Calculated properties

Within PBEsol, CsSnBrI2 perovskite [P4/mmm] ((001) in-plane biaxial strain of +1.5%) (remark: doubtful: the gap is so narrow that the bands may be inverted) is found to have a mh* (harmonic average over directions) of 0.028 m_0. Within GFN1-xTB (tight binding), α-Si3N4 [P31c] (-0.5% uniaxial strain along [0001]) (remark: doubtful) is found to have a mh* (harmonic average over directions) of 2.493 m_0. Mg3Zn3S5Se [P3m1] was studied in r2SCAN, where its mh* (harmonic average over directions) equals 0.483 m_0. Mg2GeSiN4 [Pc] was studied in PBE+D3, where its mh* (harmonic average over directions) equals 1.671 m_0. ordered MgGe0.5Si0.5O3 [R3] was studied in PBEsol, where its mh* (harmonic average over directions) equals 2.245 m_0. ordered Mg0.25Cd0.5Zn0.25O [Pm] (uniaxially strained by +3% along [001], zero transverse strain) was studied in PBEsol, where its mh* (harmonic average over directions) equals 0.325 m_0 and its longitudinal stress in uniaxial tension (+) or compression (−) equals 5.443 GPa. Hf2ZrTiO8 [Pmm2] (at 3 GPa) was studied in SCAN, where its mh* (harmonic average over directions) equals 1.603 m_0. Within r2SCAN, HfGe2SiO8 [Pmmm] (in the HfSn2SiO8 lattice) is found to have a mh* (harmonic average over directions) of 1.949 m_0. ordered Cd0.25Zn0.75Se0.5Te0.5 [Pm] (under an applied pressure of 1.5 GPa) was studied in PBEsol (remark: doubtful), where its mh* (harmonic average over directions) equals 0.452 m_0. Cd2MgZnSe4 [P2221] was studied in PBE+D3, where its mh* (harmonic average over directions) equals 0.288 m_0. W3MoSe6Te2 [P3m1] (-1.5% biaxial strain in the (0001) plane) was studied in PBE+D3(BJ), where its mh* (harmonic average over directions) equals 1.174 m_0, its energy relative to the unstrained structure equals 6.598 meV/atom and its average in-plane stress (tensile positive) equals -3.379 GPa. Within PBEsol, α-NaAlO2 (+0.5% uniaxial deformation along [1-100]) (remark: doubtful) is found to have a mh* (harmonic average over directions) of 2.224 m_0. Sr2ZrSnO6 [Amm2] was studied in PBEsol+U (remark: doubtful), where its mh* (harmonic average over directions) equals 1.361 m_0. AgTlTe [Pnma] was studied in TASK (remark: doubtful), where its mh* (harmonic average over directions) equals 0.571 m_0. Within optB88-vdW, Ga2YBN4 [P3m1] is found to have a mh* (harmonic average over directions) of 1.570 m_0. Within WC, a sheet of SnBiSbTe4 (-3% biaxial strain in its plane) is found to have a mh* (harmonic average over directions) of 0.148 m_0, an energy relative to the unstrained structure of 14.17 meV/atom and a mean in-plane stress (σxx + σyy)/2 (negative in compression) of -3.422 N/m. GaAl6As6P [R3m] was studied in optB88-vdW, where its mh* (harmonic average over directions) equals 0.222 m_0. vacancy-ordered double perovskite Cs2TiCl6 was studied in WC (remark: doubtful), where its mh* (harmonic average over directions) equals 1.876 m_0. Within revPBE+D3(BJ), GaPSe4 [I-4] ((001) in-plane biaxial strain of -2.4%) (remark: doubtful: it relaxed to a cell whose proportions differ from the given one's by over 8%) is found to have a mh* (harmonic average over directions) of 0.556 m_0, an energy relative to the unstrained structure of 2.695 meV/atom and an average in-plane stress (tensile positive) of -0.669 GPa. Within PBEsol, AgAuS [Cmcm] is found to have a mh* (harmonic average over directions) of 0.120 m_0. smithsonite (ZnCO3) (under an applied pressure of 15 GPa) was studied in r2SCAN, where its mh* (harmonic average over directions) equals 1.587 m_0. HfSn2GeO8 [Imm2] was studied in PBE, where its mh* (harmonic average over directions) equals 1.625 m_0. Within PW91, Li2CaGeO4 [I-42m] (-1.5% biaxial (001) strain at constant perpendicular cell length) (remark: doubtful) is found to have a mh* (harmonic average over directions) of 1.817 m_0. Within PBEsol, ordered ZnS0.5Se0.5 [P3m1] ((0001) in-plane biaxial strain of +2.25%) is found to have a mh* (harmonic average over directions) of 0.319 m_0, an energy relative to the unstrained structure of 8.224 meV/atom and an average in-plane stress (tensile positive) of 2.996 GPa. AlBNP [P3m1] ((0001) in-plane biaxial strain of -2%) was studied in PBEsol, where its mh* (harmonic average over directions) equals 0.391 m_0, its energy relative to the unstrained structure equals 13.11 meV/atom and its average in-plane stress (tensile positive) equals -9.450 GPa. Within r2SCAN+rVV10, Mo4S4Se3Te [Pm] is found to have a mh* (harmonic average over directions) of 0.949 m_0. ordered LuTa0.5Nb0.5O4 [C2] was studied in LAK, where its mh* (harmonic average over directions) equals 1.813 m_0. YAgSeTe [R3m] was studied in PBE+D3(BJ), where its mh* (harmonic average over directions) equals 0.239 m_0. Si3N2O3 [Cmc21] was studied in SCAN (remark: doubtful), where its mh* (harmonic average over directions) equals 1.579 m_0. Within PBE, Na2PtO2 [Immm] ((001) in-plane biaxial strain of -2.4%) is found to have a mh* (harmonic average over directions) of 2.267 m_0, an energy relative to the unstrained structure of 8.847 meV/atom and an average in-plane stress (tensile positive) of -4.056 GPa. ordered Ga0.5Al0.5BAs2 [Pmm2] was studied in PBE+rVV10L (remark: doubtful), where its mh* (harmonic average over directions) equals 0.653 m_0. In2Hf2O7 [C2/m] (on the lattice of In2Ge2O7) was studied in PBEsol (remark: doubtful), where its mh* (harmonic average over directions) equals 1.517 m_0.